Computed values

* Y2Rh3Ir2B4 in Fmmm: r²SCAN reflectivity for light of wavelength 450 nm 48 %, reflectivity for light of wavelength 550 nm 51 %, reflectivity for light of wavelength 633 nm 53 %, reflectivity for light of wavelength 650 nm 53 %
* LaNi3Ga2 in P6/mmm: r²SCAN reflectivity for light of wavelength 450 nm 46 %, reflectivity for light of wavelength 550 nm 44 %, reflectivity for light of wavelength 633 nm 55 %, reflectivity for light of wavelength 650 nm 57 %
* La2HfIn9 in P4/mmm: r²SCAN reflectivity for light of wavelength 450 nm 65 %, reflectivity for light of wavelength 550 nm 68 %, reflectivity for light of wavelength 633 nm 69 %, reflectivity for light of wavelength 650 nm 69 %
* Ti3PtC2 in P6_3/mmc: r²SCAN reflectivity for light of wavelength 450 nm 43 %, reflectivity for light of wavelength 550 nm 52 %, reflectivity for light of wavelength 633 nm 56 %, reflectivity for light of wavelength 650 nm 55 %
* Mg14NiGa in Amm2: r²SCAN reflectivity for light of wavelength 450 nm 86 %, reflectivity for light of wavelength 550 nm 85 %, reflectivity for light of wavelength 633 nm 84 %, reflectivity for light of wavelength 650 nm 84 %
* BaCaNi4Si2 in P-6m2: r²SCAN reflectivity for light of wavelength 450 nm 48 %, reflectivity for light of wavelength 550 nm 43 %, reflectivity for light of wavelength 633 nm 51 %, reflectivity for light of wavelength 650 nm 53 %
* Ti6RhAs2 in P-62m: r²SCAN reflectivity for light of wavelength 450 nm 49 %, reflectivity for light of wavelength 550 nm 54 %, reflectivity for light of wavelength 633 nm 60 %, reflectivity for light of wavelength 650 nm 60 %
* RhPt3 in P4/mmm: r²SCAN reflectivity for light of wavelength 450 nm 72 %, reflectivity for light of wavelength 550 nm 76 %, reflectivity for light of wavelength 633 nm 77 %, reflectivity for light of wavelength 650 nm 77 %
* HfTiZn in I4mm: r²SCAN reflectivity for light of wavelength 450 nm 54 %, reflectivity for light of wavelength 550 nm 57 %, reflectivity for light of wavelength 633 nm 56 %, reflectivity for light of wavelength 650 nm 54 %
* Co4Au2Si7 in C2/m: r²SCAN reflectivity for light of wavelength 450 nm 42 %, reflectivity for light of wavelength 550 nm 44 %, reflectivity for light of wavelength 633 nm 50 %, reflectivity for light of wavelength 650 nm 50 %
* CaAu2Al2 in P4/nmm: r²SCAN reflectivity for light of wavelength 450 nm 66 %, reflectivity for light of wavelength 550 nm 66 %, reflectivity for light of wavelength 633 nm 70 %, reflectivity for light of wavelength 650 nm 71 %
* LaIrGa5 in P4/mmm: r²SCAN reflectivity for light of wavelength 450 nm 54 %, reflectivity for light of wavelength 550 nm 51 %, reflectivity for light of wavelength 633 nm 59 %, reflectivity for light of wavelength 650 nm 60 %
* La4Ag3Sn in I4/mmm: r²SCAN reflectivity for light of wavelength 450 nm 46 %, reflectivity for light of wavelength 550 nm 47 %, reflectivity for light of wavelength 633 nm 57 %, reflectivity for light of wavelength 650 nm 58 %
* SrTaIr2Al in I-4m2: r²SCAN reflectivity for light of wavelength 450 nm 48 %, reflectivity for light of wavelength 550 nm 47 %, reflectivity for light of wavelength 633 nm 47 %, reflectivity for light of wavelength 650 nm 45 %
* Mg3Pd3Al in R-3m: r²SCAN reflectivity for light of wavelength 450 nm 43 %, reflectivity for light of wavelength 550 nm 74 %, reflectivity for light of wavelength 633 nm 81 %, reflectivity for light of wavelength 650 nm 81 %
* Na2Pd6P in Fm-3m: r²SCAN reflectivity for light of wavelength 450 nm 35 %, reflectivity for light of wavelength 550 nm 41 %, reflectivity for light of wavelength 633 nm 55 %, reflectivity for light of wavelength 650 nm 59 %
* La2YMg3Ir2Pt in Amm2: r²SCAN reflectivity for light of wavelength 450 nm 53 %, reflectivity for light of wavelength 550 nm 53 %, reflectivity for light of wavelength 633 nm 55 %, reflectivity for light of wavelength 650 nm 55 %
* MnPt6Ga in P4/mmm: r²SCAN reflectivity for light of wavelength 450 nm 62 %, reflectivity for light of wavelength 550 nm 58 %, reflectivity for light of wavelength 633 nm 58 %, reflectivity for light of wavelength 650 nm 58 %
* Zr4Al11Si in Pmmm: r²SCAN reflectivity for light of wavelength 450 nm 54 %, reflectivity for light of wavelength 550 nm 59 %, reflectivity for light of wavelength 633 nm 59 %, reflectivity for light of wavelength 650 nm 58 %
* Y2NiRhAl in Imm2: r²SCAN reflectivity for light of wavelength 450 nm 50 %, reflectivity for light of wavelength 550 nm 48 %, reflectivity for light of wavelength 633 nm 55 %, reflectivity for light of wavelength 650 nm 57 %
* Sr4Pd in Pm-3m: r²SCAN reflectivity for light of wavelength 450 nm 46 %, reflectivity for light of wavelength 550 nm 58 %, reflectivity for light of wavelength 633 nm 73 %, reflectivity for light of wavelength 650 nm 73 %
* Ba2Zn4InGe3 in P-4m2: r²SCAN reflectivity for light of wavelength 450 nm 54 %, reflectivity for light of wavelength 550 nm 49 %, reflectivity for light of wavelength 633 nm 48 %, reflectivity for light of wavelength 650 nm 48 %
* Pd4Ga3Si in R3: r²SCAN reflectivity for light of wavelength 450 nm 52 %, reflectivity for light of wavelength 550 nm 60 %, reflectivity for light of wavelength 633 nm 57 %, reflectivity for light of wavelength 650 nm 56 %
* ScHf5 in Cm: r²SCAN reflectivity for light of wavelength 450 nm 55 %, reflectivity for light of wavelength 550 nm 57 %, reflectivity for light of wavelength 633 nm 50 %, reflectivity for light of wavelength 650 nm 49 %